Simulation summary

Crystal & Case & Functional & Remark & ΔH(298 K) relative to separated reactants [kJ/mol] \\
\hline
oxidative-addition intermediate in the homogeneous gas reaction between RhCl(CO) and SiHCl$_3$ that produces RhH(SiCl$_3$)Cl(CO) & triplet PES, product bonds already made and reactant bonds still in place & r2SCAN-D4//ωB97X-D3(BJ) & not checked against measurements & -58.3 \\
reactant complex of the gas-phase ligand exchange Mo((CH3)3CN)2Cl2 + SiH3N(CH3)2 → Mo((CH3)3CN)2(N(CH3)2)Cl + SiH3Cl & singlet state & PW6B95-D3(BJ)//ωB97X-D3(BJ) & not checked against measurements & -50.1 \\
an intermediate of the gas-phase ligand exchange Pt(CH3)2(cod) + AlH(CH3)2 → PtH(CH3)(cod) + Al(CH3)3 & singlet, with both the old and the new bonds; cod: 1,5-cyclooctadiene & ωB97M-V//ωB97X-D3(BJ) & not checked against measurements & -76.1 \\
reactant complex for gas-phase abstraction from RhH(PF$_3$)$_4$ by NH$_2$ to give Rh(PF$_3$)$_4$ and NH$_3$ & multiplicity: doublet & PBE0-D3(BJ)//ωB97X-D3(BJ) & not checked against measurements & -5.2 \\
pre-reactive complex in the gas-phase reaction of YCl$_3$ with (CH$_3$)$_3$CNH$_2$ forming Y((CH$_3$)$_3$CNH)Cl$_2$ and HCl & singlet state & PBE0-D3(BJ)//ωB97X-D3(BJ) & not checked against measurements & -165.2 \\
reactant complex of the gas-phase abstraction Pt(acac)2 + Cl → Pt(CH3C(O)CHC(CH2)O)(acac) + HCl & doublet; acac: acetylacetonate & PBE0-D3(BJ)//ωB97X-D3(BJ) & not checked against measurements & -131.4 \\
an intermediate of the gas-phase ligand exchange Ti(CH3CH(CH3)O)4 + BH3 → TiH(CH3CH(CH3)O)3 + BH2OCH(CH3)2 & singlet, with both the old and the new bonds & PW6B95-D3(BJ)//ωB97X-D3(BJ) & not checked against measurements & -123.2 \\
product complex (PC) for PtF$_6$ + CH$_3$OH → Pt(CH$_3$O)F$_5$ + HF (protolysis, gas phase) & spin multiplicity 3 & PW6B95-D3(BJ)//ωB97X-D3(BJ) & not checked against measurements; strong spin-orbit coupling is left out & -176.5 \\
reactant complex of the gas-phase abstraction Mo(PhMe)2 + OH → Mo(cyclo[C(CH2)CHCHCHCHCH])(PhMe) + H2O & multiplicity: doublet & ωB97M-V//ωB97X-D3(BJ) & not checked against measurements & -113.0 \\
RC of the gas-phase protolysis Co(acac)2 + (CH₃)₂NNH₂ -> Co(CH₃N(CH₃)NH)(acac) + Hacac & quartet; Hacac: acetylacetone (enol), acac: acetylacetonate & PW6B95-D3(BJ)//ωB97X-D3(BJ) & not checked against measurements & -52.4 \\
the product complex of the gas-phase protolysis Rh(acac)(cod) + HN(CH3)2 → Rh(N(CH3)2)(cod) + Hacac & singlet; Hacac: acetylacetone (enol), acac: acetylacetonate, cod: 1,5-cyclooctadiene & ωB97M-V//ωB97X-D3(BJ) & not checked against measurements & 94.8 \\
reactant-side complex (gas-phase oxidative addition, RhCl₃ + HBr → RhHBrCl₃) & spin multiplicity 1 & PBE0-D3(BJ)//ωB97X-D3(BJ) & not checked against measurements; a ground state's spin is unsure & -50.8 \\
the reactant complex of the gas-phase reaction Si(CH3)3(NHSi(CH3)3) + Si(NH2)(OSiH3)3 → Si(CH3)3(NH2) + Si(CH3)3(NHSi(OSiH3)3) & singlet; second reactant: a molecular model of an amino group on oxide; surface modeled: silicon oxynitride & ωB97M-V//ωB97X-D3(BJ) & not checked against measurements & -31.4 \\
the reactant complex of the gas-phase protolysis MoH2(EtCp)2 + HI → MoH(EtCp)2I + H2 & singlet & r2SCAN-D4//ωB97X-D3(BJ) & not checked against measurements & -38.4 \\
encounter complex of Mo(C$_6$H$_6$)(CO)$_2$ and HI en route to the oxidative-addition product MoH(C$_6$H$_6$)I(CO)$_2$ in the gas phase & singlet state & ωB97M-V//ωB97X-D3(BJ) & not checked against measurements & -79.3 \\
pre-reaction complex of the gas-phase protolysis MoO(NH$_2$)Cl$_3$ + NH$_3$ → MoO(NH$_2$)$_2$Cl$_2$ + HCl & singlet state & r2SCAN-D4//ωB97X-D3(BJ) & not checked against measurements & -83.2 \\